[DD-PBE0 on HSE06 geometries] zinc-blende GaAs, cobalt interstitial, charge +1, spin 1, about Td symmetry, nucleus: As with 4 Ga at 2.45 to 2.46 Å, 6.34 Å from the atom with the most spin, mean of 24 alike: ⁷⁵As nuclear quadrupole coupling constant = 3.50 MHz, spin-up minus spin-down electron count in the atom's Voronoi cell = 0.002 electrons